Computed values

PBEsol predicts that BaPI [Cc, no. 9] has an atomic volume of 34.8 Å³/atom.